First-principles data

SiGe [P3m1], at 2 GPa by GLLB-SC -> theoretical band gap 0.73 eV [experiment: Si0.5Ge0.5 (alloy, amorphous): optical gap = 1.43 eV (film, hydrogenated a-Si,Ge:H, about 50 at.% Ge, magnetron sputtered, Tauc plot)]